Simulation summary

HSE06 ΔSCF on r2SCAN+rVV10 geometries run on pristine monoclinic HfO2(-111), surface Hf atom (bonded to 6 O, and to F of the adsorbate; 0.9 Å below the adsorbate-free surface's top heavy atom; one of 2 alike) beside intact adsorbed octafluorocyclobutane, adsorption density 0.76 nm⁻² (remark: its lab check passed, but had no case like this; its calibration, in a metal, may not carry over; less sure for a transition metal in a compound) finished: Hf 4f7/2 XPS binding energy referred to the vacuum level of the surface before adsorption and calibrated to a single measured peak = 21.52 eV